Simulation summary

Formula & Space group & System & Theory & Remark & Result \\
\hline
a-Si₃N₄ with NH₂ and NH surface densities of 4.3 and 4.3 nm⁻² & - & band of the antisymmetric Si-N stretch of N bonded to three Si (mixed with the skeletal bend at Si bonded to four N and Si; one mode per cell) at the reacting site after the step N-H* + SiMe3(NMe2) → N-SiMe3* + HNMe2, cell area 1.2 nm² & DFT-PBEsol & not checked against measurements; one small patch, and a learned potential made the glass; the product may have lower forms; rough, from few k-points & infrared intensity (per cell, summed over both in-plane directions) 57 km/mol \\
F-43m InAs host with manganese incorporated at 3.12% of the indium lattice positions (5.6×10²⁰ cm⁻³) & - & periodically repeated neutral impurity, at the pure host's r2SCAN+rVV10 lattice constants, SOC not included & DFT-r2SCAN & not checked against measurements & Fermi level below the valence band edge (undoped host with as many holes in jellium) 0.181 eV \\
freestanding ZrO₂ membrane with (-111) faces and 6 cation layers, derived from the monoclinic P21/c polymorph & - & with 2 H2O taken up on each face, doped with 1 La for Zr and 1 interstitial H per 44 Å² cell, dopants in the second cation layer & r2SCAN+rVV10 & not checked against measurements & mean effective coordination number of La 6.8; mean bond length of La 2.357 Å; mean Bader charge of La 2.16 e; shortest distance from La to H 3.24 Å; mean change in the bond vectors far from the dopants 0.01 Å \\
bilayer of PtSSe (S-Pt-Se from the bottom) in AbC AcB stacking & - & stacking listed bottom to top, anions in uppercase & rev-vdW-DF2 & not checked against measurements & valence band maximum relative to the vacuum above -5.038 eV; conduction band minimum relative to the vacuum above -4.359 eV \\
adsorbate-free m-HfO₂(-111) & - & etch step *HfBr + HBr(g) → *HfBr-Br + H (on 1 O), where Br is shared with Hf (HBr splitting its H-Br bond; once the site has reacted with 1 HBr), 1.31 nm² surface cell & r2SCAN+rVV10 & the saddle may be that of another motion & zero-point correction to the activation barrier (from an intermediate) 0.00 eV; zero-point correction to the transition-state energy (relative to the separated reactants) 0.02 eV \\
cleavage of SiH₂Cl₂* into SiH₂Cl* + Cl* on a NbSi₂(10-12) slab terminated by Si and pre-covered by 7.8 CH₃O per nm² & - & surface cell area 1.53 nm² & RPBE//rev-vdW-DF2 & the surface itself rearranges; the layer rearranges into a higher form than its reference, and a lower one may exist; only an estimate, as no saddle converged; further bonds break past the saddle & reverse activation barrier from the separately adsorbed products 1.09 eV; energy of the transition state relative to the gas-phase reactant 2.94 eV \\
SiO₂ on biaxially strained Si₀.₅Ge₀.₅(001) (in-plane lattice constant of Si) & - & Si dangling bond (backed by two Si and one Ge, a centre of the Pb family) near the interface, 0.9 Å into the Si0.5Ge0.5 from interface 1, total charge 0, reaction: Si• + NH3 → Si-NH2 + H & DFT-r2SCAN & one path at one site in one model; the bonds that change differ from those named; the released atom ends up bonded, not free; may include a change elsewhere in the stack; the products have a lower arrangement; only H's modes are counted; not checked against measurements & zero-point correction to the forward barrier (with hydrogen) -0.213 eV; zero-point correction to the forward barrier (with deuterium) -0.151 eV; zero-point correction to the reverse barrier (with hydrogen) -0.089 eV; zero-point correction to the reverse barrier (with deuterium) -0.063 eV; zero-point correction to the reaction energy (with hydrogen) -0.125 eV; zero-point correction to the reaction energy (with deuterium) -0.088 eV \\
a-InGaZnO (In:Ga:Zn = 2:1:3) & - & O atom (of a hydroxyl; neighbours Ga at 1.91 Å (which has 4 O), Zn at 2.23 Å (5 O), In at 2.30 Å (6 O); H at 1.012 Å; 1.01 Å from the defect) at interstitial H (charge +1; as a hydroxyl; nearest metals Ga at 2.2 Å, Zn at 2.4 Å, Zn at 2.6 Å, Ga at 2.9 Å and In at 2.9 Å) & HSE06 on r2SCAN geometries & such values missed their lab check; a learned potential made the glass & quadrupole coupling C_Q of ¹⁷O 4.11 MHz; field-gradient asymmetry η 0.73 \\
Mo₃Si & Pm-3n & Os atom occupying a Si lattice site, chemical potentials bounded by the elemental phases or spontaneous vacancy formation, competing compounds not considered & RPBE on r2SCAN geometries & not checked against measurements & solution energy (Mo-rich, Os from bulk Os) 0.47 eV; solution energy (Si-rich, Os from bulk Os) 1.69 eV \\
Si DB (3 N back-bonds) with Sb on the Si site, Si₃N₄ on polar Al₀.₂₅Ga₀.₇₅N, near-interface & - & 5.1 Å from the N-face Al₀.₂₅Ga₀.₇₅N (000-1) interface (interface 2) into the amorphous Si₃N₄ & DFT-HSE06 & one site in one model; a metastable level; its depth differs with its charge; this method missed its lab check & transition level above valence band of Al0.25Ga0.75N (+1/0) 1.10 eV \\
α-GaN & - & K atom occupying a Ga lattice site, charge 0, spin 1, about Cs symmetry, nucleus: Ga with 4 N at 1.94 to 2.00 Å, 4.95 Å from the atom with the most spin & DD-PBE0 on HSE06 geometries & - & quadrupole coupling eQVzz/h of ⁶⁹Ga 10.9 MHz; net spin on the atom (in its Voronoi cell) 0.000 electrons \\
reaction MoCp2Cl2* → Mo(cyclo[CCHCHCHCH])CpCl2* + H* on Mo(110) precovered with 6.8 Cl per nm² & - & surface cell area 1.75 nm² & r2SCAN+rVV10//rev-vdW-DF2 & the same calculation in rev-vdW-DF2 missed its lab check on clean surfaces' barriers; any barrier to entering the layer is left out & energy of the transition state relative to the gas-phase reactant -0.98 eV \\
cubic Y₂O₃ & - & complex of a Si atom occupying an Y lattice site and a H interstitial, charge +2, on the Y site with 6 O at 2.25 to 2.33 Å, atom: O with 1 H at 0.99 Å, 3 Y at 2.26 to 2.31 Å and 1 O at 2.58 Å, 1.0 Å from the defect & r2SCAN ΔSCF & such values missed their lab check & core-level O 1s binding-energy shift (relative to the perfect crystal) 2.55 eV; initial-state part of the O 1s shift (relative to the perfect crystal) 1.80 eV; final-state (screening) part of the O 1s shift (relative to the perfect crystal) 0.75 eV \\
an O vacancy with 2 N in place of 2 O beside it near the interface of amorphous HfO2 on amorphous In2O3 & - & 1.0 Å into the amorphous HfO2 from interface 1 & DFT-r2SCAN & one site in one model; one charge is only metastable; involves a charge at which two N have bonded as N2 or its anion; the defect moves or rebonds away from this site; a nearby site is lower; a lower state of another sort isn't counted; includes a wider rearrangement of the stack; an unsure charge correction; its depth differs with its charge; the same calculation in HSE06 missed its lab check & transition level above valence band of amorphous In2O3 (+5/+4) 3.25 eV \\
gas-phase reaction of (acac)Ir(cod) with SiH₂Cl₂ to form Ir(SiHCl₂)(cod) and enolic acetylacetone & - & Hacac: acetylacetone (enol), acac: acetylacetonate, cod: 1,5-cyclooctadiene & ωB97X-D3(BJ) & - & H-O distance (new bond in the second product) 1.01 Å; H-O Mayer bond order (new bond in the second product) 0.86 \\
Al2O3 on As-terminated In0.5Ga0.5As(001) & - & Al atom (bonded to 1 F at 1.74 Å, 4 O at 1.91 to 2.19 Å and 1 As at 2.66 Å; bonded to the added F; 1.2 Å into the amorphous Al2O3 from the interface) at an As dangling bond (backed by one Al, one Ga and one In) with added F (charge -1; spin moment 1 μB; 0.3 Å into the In0.5Ga0.5As from the interface) in a stack & r2SCAN ΔSCF on HSE06 geometries & atoms' shifts narrowly missed their lab check; one small model of the interface; the alloy is an ordered stand-in; the mean of any spin-split line; the passivant doesn't stay bonded at the defect; the defect has rebonded away from its first site; the frozen core made Al's shifts 12% off in test molecules & core-level Al 2p binding-energy shift (relative to the mean line inside the amorphous Al2O3 without the defect) -0.99 eV \\
a-InGaO (In:Ga = 1:2) & - & Ga atom (bonded to 5 O at 1.83 to 2.11 Å), pristine, quenched model 6 & r2SCAN with semicore states & such values missed their lab check; a learned potential made the glass & quadrupole coupling C_Q of ⁷¹Ga -28.0 MHz \\
a-InGaZnO (In:Ga:Zn = 5:1:3) & - & In atom (bonded to 6 O; 3.01 Å from the defect) at an O vacancy with one H 3.7 Å away (charge +1; as H on metal; the missing O was bonded to 3 In and 1 Zn; the metals nearest to the vacant site are Zn at 1.6 Å, In at 2.1 Å, In at 2.6 Å, Zn at 3.0 Å and In at 3.0 Å) & DFT-r2SCAN & not checked against measurements; a learned potential made the glass; without the cell's charged background, about 0.2 eV higher per unit of positive charge; with the core hole its sign may differ & initial-state In 1s binding-energy shift (relative to its element's mean in the defect-free film) 0.00 eV; initial-state In 1s binding-energy shift (relative to the same atom without the defect) -0.23 eV \\
SiMe3Cl adsorbed on fluorinated anatase TiO2(001), with 4.7 terminal F per nm² & - & associative (non-dissociative) adsorption at 0.78 nm⁻² & r2SCAN+rVV10 & the real surface's reconstruction is left out; at best metastable, as a reacted form is lower in r2SCAN+rVV10 & net Bader charge on the adsorbate 0.10 e; vacuum level shift on adsorption -1.16 eV \\
Ir & Fm-3m & fluorine-oxygen complex with each atom occupying its own iridium vacancy in an off-centre position, 108-site supercell, r = 2.22 Å, lattice-site spacing 2.72 Å, no neighbours of the host in common, F with 3 Ir neighbours, O with 2 Ir neighbours & PBEsol on rescaled r2SCAN geometries & the same calculation in r2SCAN missed its lab check on indium's pairs in Cu and Ag; may include binding to the vacancies beside the guests; the interaction reaches far, so further shells and periodic images may matter & binding energy (positive if they attract) 0.623 eV \\
rhombohedral LaAlO3 & R-3c & vanadium (V, which isn't a vacancy) on Al's site, in its lowest form at each charge & DD-r2SCAN & rough, as the host's stress is far from linear; not checked against measurements & relaxation volume (charge +2, Fermi level at the valence band top) 2.3 Å³; relaxation volume (charge +2, Fermi level at the conduction band bottom) -0.4 Å³; slope of the formation energy with tensile biaxial strain in the (001) plane (charge +2, Fermi level at the valence band top) -43 meV/%; slope of the formation energy with tensile strain under uniaxial stress along [100] (charge +2, Fermi level at the valence band top) -10 meV/% \\
HfZrO₄ & Pc & complex of an Al atom occupying a Zr lattice site and a Si atom occupying a Hf lattice site, polar orthorhombic phase, Hf and Zr in alternate (001) planes, charge 0, spin 1/2, about C1 symmetry, nucleus: Hf with 7 O at 2.00 to 2.74 Å, 2.74 Å from the atom with the most spin & DFT-HSE06 & a lower, rearranged state exists & net spin on the atom (in its Voronoi cell) -0.002 electrons; net d spin on the atom (in its PAW sphere) -0.002 electrons \\
H₂ adsorbed on CsCl-type RuSi(110), Ru/Si termination, Si precoverage 14.4 nm⁻² & - & surface cell area 0.97 nm² & rev-vdW-DF2 & - & net Bader charge on the adsorbate -0.01 e; work function change on adsorption 0.00 eV; highest harmonic wavenumber of the adsorbate 4264 cm-1 \\
single antimony adatom at the B-type step edge, with its triangular microfacet, on gold (111) & - & - & transition-state theory on r2SCAN+rVV10 & this method missed its lab check on barriers & rate per path of hopping along the step's foot (25 °C) 43000 s⁻¹; rate per path of hopping along the step's foot (100 °C) 1.4e+06 s⁻¹; rate per path of hopping along the step's foot (250 °C) 7.4e+07 s⁻¹; rate per path of hopping along the step's foot (400 °C) 6.7e+08 s⁻¹ \\
cubic SrTiO₃ & - & Ag interstitial & r2SCAN with HSE06 band edges & a lower state may be missing & zero phonon line (hole capture at charge +1) 1.70 eV; relaxation energy (hole capture at charge +1) 0.86 eV; classical barrier to nonradiative capture (hole capture at charge +1) 0.20 eV \\
GaSb & F-43m & recoiling Sb atom, bonded to 4 Ga, 144-atom cell at 0 K, kicked along [-0.08 -1 -0.75], 33° from pointing at a bonded neighbour, on a line that passes 0.7 Å from the Sb atom 4.3 Å ahead & r2SCAN molecular dynamics & - & greatest kinetic energy of any other atom (after a recoil of 6.91 eV) 2.2 eV; greatest kinetic energy of any other atom (after a recoil of 8.29 eV) 2.5 eV; greatest kinetic energy of any other atom (after a recoil of 9.95 eV) 2.9 eV; greatest kinetic energy of any other atom (after a recoil of 11.9 eV) 3.4 eV; greatest kinetic energy of any other atom (after a recoil of 14.3 eV) 4.0 eV; greatest kinetic energy of any other atom (after a recoil of 15.7 eV) 4.3 eV \\
(001)-oriented ferroelectric BaTiO₃ film (P4mm) sandwiched between short-circuited TiC(001) electrodes & - & 17-cation-plane film, BaO termination, TiC (rock salt) strained to the film's in-plane lattice, idealized abrupt single-domain geometry & PBEsol in Quantum ESPRESSO on r2SCAN+rVV10 geometries & not checked against measurements; the electrode is strained by up to 8.2%; carriers spilled into the film in r2SCAN+rVV10, so barriers and fields reflect a pinned band edge, not the interface & out-of-plane electric field in the film (negative if it opposes the polarization) 0.7 MV/cm \\
2H-MoTe₂ (P63/mmc) with a substitutional Ta_Mo density of 2.6×10²⁰ cm⁻³ (2% of the Mo sublattice) & - & non-SOC calculation, bulk layered phase, ordered array of charge-neutral dopants, undoped lattice constants from r2SCAN+rVV10 & r2SCAN on r2SCAN+rVV10 geometries & the same calculation in HSE06 missed its lab check & calculated change in the band gap on doping (between the host-like band edges) -0.015 eV \\
a-InGaO (In:Ga = 1:1) & - & O atom (bonded to 2 In and 1 Ga at 1.86 to 2.19 Å), pristine, quenched model 5 & r2SCAN with semicore states & such values missed their lab check; a learned potential made the glass; the sign means little, as η is near 1 & quadrupole coupling C_Q of ¹⁷O -4.07 MHz \\
pre-reaction complex of the gas-phase ligand exchange TaH₃Br₂ + SiH₄ → TaH₄Br + SiH₃Br & - & singlet spin state & ωB97X-D3(BJ) & - & Ta-Br distance (bond that the reaction breaks) 2.49 Å; Ta-Br Mayer bond order (bond that the reaction breaks) 1.01; Si-H distance (bond that the reaction breaks) 1.54 Å; Si-H Mayer bond order (bond that the reaction breaks) 0.67; Ta-H distance (bond that the reaction forms) 2.05 Å; Ta-H Mayer bond order (bond that the reaction forms) 0.24 \\
aqueous [SbOF₄(OH)]²⁻ + 2 H⁺ + 2 e⁻ → [SbF₄(OH)]²⁻ + H₂O & - & - & DLPNO-CCSD(T)/CBS//B3LYP-D4 plus ωB97M-V/SMD solvation with no outer waters & the same calculation in ωB97M-V/SMD missed its lab check; the method's mean absolute error on like measurements is 0.29 V & standard reduction potential vs SHE 0.46 V \\
rutile SnO2 & P42/mnm & Ga on Sn's site next to Nb on Sn's site, in its lowest form at each charge & HSEsol & not checked against measurements & relaxation volume (charge +1, Fermi level at the valence band top) -5.3 Å³; relaxation volume (charge +1, Fermi level at the conduction band bottom) 3.3 Å³ \\